With DFT-r2SCAN, we obtain for a pair made of the hydrogen interstitial and an oxygen interstitial in monoclinic HfZrO4 (Pc) (polar orthorhombic phase, Hf and Zr in alternate (001) planes, charge +1, on the O site with 2 Zr at 2.04 to 2.16 Å and 1 Hf at 2.13 Å) a Bader charge of one O atom 2.8 Å from the defect center of -1.31 e, a Bader charge of one Hf atom 2.8 Å from the defect center of 2.65 e, a Bader charge of one O atom 2.9 Å from the defect center of -0.69 e, a Bader charge of one O atom 3.0 Å from the defect center of -1.33 e, a Bader charge of one Zr atom 3.1 Å from the defect center of 2.66 e and a Bader charge of one O atom 3.2 Å from the defect center of -1.34 e.
With DFT-r2SCAN, we obtain for monoclinic HfO2 (P2_1/c) (baddeleyite structure, axes a < b < c, β = 100°) a Bader charge of O (on the site beside 3 Hf) of -1.30 e, a Bader charge of O (on the site beside 4 Hf and 2 O) of -1.36 e and a Bader charge of Hf (on the site beside 7 O) of 2.66 e.